Calculated properties

HSE06 hybrid DFT predicts that the Al-Mo-W compound Al2Mo4W in R3m has a formation enthalpy of -0.05 eV per atom.